With r²SCAN, we obtain for the (10-10) surface of V2InC (space group P63/mmc) a vacuum work function of 4.20 eV.